Formula  Space group  Theory  Result
LiBaFeF6  P312  r2SCAN+U shifted to the HSE06 gap  refractive index n (λ → ∞) 1.48; ε_∞ 2.19; refractive index n (λ = 589 nm) 1.49; long-wavelength Δn 0.009; Δn(589 nm) 0.009; Abbe number V_d 61
Y2ZrS5  Cmcm  r2SCAN+rVV10 shifted to the HSE06 gap  refractive index n (λ → ∞) 2.42; ε_∞ 5.85; refractive index n (λ = 589 nm) 2.62; long-wavelength Δn 0.115; Δn(589 nm) 0.158; direct absorption onset at α = 1 μm⁻¹ 2.76 eV
MgInTiS4  Imma  r2SCAN shifted to the HSE06 gap  refractive index n (λ → ∞) 2.53; ε_∞ 6.40; refractive index n (λ = 589 nm) 2.90; long-wavelength Δn 0.106; Δn(589 nm) 0.441; direct absorption onset at α = 1 μm⁻¹ 1.82 eV
EuAg2SiS4  I222  r2SCAN shifted to the HSE06 gap  refractive index n (λ → ∞) 2.41; ε_∞ 5.81; refractive index n (λ = 589 nm) 2.61; long-wavelength Δn 0.127; Δn(589 nm) 0.122; direct absorption onset at α = 1 μm⁻¹ 2.26 eV
RbUGeO5  C2/c  r2SCAN+U shifted to the HSE06 gap  refractive index n (λ → ∞) 1.84; ε_∞ 3.38; refractive index n (λ = 589 nm) 1.87; long-wavelength Δn 0.068; Δn(589 nm) 0.073; Abbe number V_d 34
C12H16N2O6S2  P21/c  r2SCAN+rVV10 shifted to the HSE06 gap  refractive index n (λ → ∞) 1.72; ε_∞ 2.97; refractive index n (λ = 589 nm) 1.77; long-wavelength Δn 0.221; Δn(589 nm) 0.263; Abbe number V_d 18
CdPt3O6  Cmmm  r2SCAN shifted to the HSE06 gap  refractive index n (λ → ∞) 3.07; ε_∞ 9.42; refractive index n (λ = 589 nm) 3.00; long-wavelength Δn 0.454; Δn(589 nm) 0.701; direct absorption onset at α = 1 μm⁻¹ 1.36 eV
AuScS2  R3m  r2SCAN shifted to the HSE06 gap  refractive index n (λ → ∞) 2.96; ε_∞ 8.79; refractive index n (λ = 589 nm) 3.50; long-wavelength Δn 0.320; Δn(589 nm) 0.429; direct absorption onset at α = 1 μm⁻¹ 2.42 eV